With r2SCAN+rVV10, we obtain for K2(BF4)(HF2) (space group R3m) a calculated E_gap of 7.24 eV.